Simulation summary

crystal; case; method; remark; result
monoclinic hafnium(IV) oxide; Sc–Si complex (ScHf–SiHf), charge 0, spin 1/2, about C1 symmetry, nucleus: Si with 5 O at 1.67 to 1.84 Å, part of the defect, 1.73 Å from the atom with the most spin; r2SCAN on HSE06 geometries; a lower, rearranged state exists; net spin within the atom's Voronoi cell -0.004 electrons
compacted SiO2 glass; reaction Si-O + NH3 → Si-NH2 + H-O of one molecule with one Si-O bond, reactant complex, one 1.63 Å Si–O bond chosen for a low-energy product, attacked Si bonded to 4 O, leaving O bonded to 2 Si at 138° to the reacting bond; r2SCAN+rVV10; "the glass is a bond-switching model; other bonds change too"; "d(Si–O) between the attacked and leaving atoms 1.62 Å; distance between the attacked Si and the N of the molecule 3.09 Å; distance between the N of the molecule and the transferred H 1.01 Å; distance between the leaving O and the transferred H 3.43 Å"